Computed values

Q: What does r2SCAN give for Cd replacing Al (CdAl) (next to 11 Al and 4 Cu) in AuCuAl$_{4}$ (No. 67) (12.5% Cd)?
A: The density of states within about 0.4 eV of the Fermi level is 0.365 states/eV per atom.